Formula; System; Theory; Hirshfeld charge on the Mg atom [e]; Hirshfeld charge on each isopropyl ligand [e]; Hirshfeld spin population on the Mg atom; Hirshfeld spin population on each isopropyl ligand
gaseous Mg(iPr)2⁻; doublet, anion of: diisopropylmagnesium; ωB97X-D3(BJ); 0.06; -0.53; 0.76; 0.12